| Formula | Space group | Functional | Specific heat at constant volume at 298 K [J/(g K)] |
|---|---|---|---|
| O3-NaRhO₂ | R3̄m, rhombohedral | r²SCAN | 0.489 |